Computed values

HSE06 run on beta-gallium(III) oxide (C2/m), S_{O}-V_{Ga} associate, 4 O around the Ga site (mean 1.84 Å) and 3 Ga around the O site (mean 1.87 Å), M = 1 μ_B for charge +2, 0 μ_B for charge +1, charge +1 in its metastable form (remark: it has rearranged away from the named sites; one charge is never the lowest (negative U); the same atoms are lower as another defect; the host also self-traps holes; such barriers missed their lab check, and real ones can be far lower) finished: Marcus hole-capture barrier, q = +1 = 0.38 eV